{"compound": "clean Co(0001)", "system": "surface Co atom (bonded to H and 9 Co, and to Si of the adsorbate; 0.1 Å above the adsorbate-free surface's top heavy atom; one of 2 alike) beside the adsorbed product of the step SiH3(NiPr2) → SiH3* + NiPr2*, surface concentration Γ = 1.19 nm⁻²", "method": "RPBE ΔSCF on r2SCAN+rVV10 geometries", "remark": "its lab check passed, but had no case like this; the product may have lower forms; about the mean of a spin-split line", "core-level Co 2p3/2 binding-energy shift (relative to the substrate's own line) [eV]": -0.02}